Computed values

(100)-oriented Zr4TiC5 surface [C2/m], 19.0 Å thin film by DFT-PBE -> specific surface energy 3.55 J/m^2